According to r2SCAN meta-GGA, a C dangling bond (three Si back bonds) near the interface of SiO2 with the polar faces of 4H-SiC (0.8 Å into the 4H-SiC from interface 2, the C face, (000-1), of 4H-SiC against SiO2, total charge +1, reaction: C-H → bare C + H in a nearby bond) (remark: one path at one site in one model; the products have a lower arrangement; the same calculation in HSE06 missed its lab check) has an energy of the final state relative to the neutral passivated site alone and a hole at the valence edge of 4H-SiC of 2.75 eV.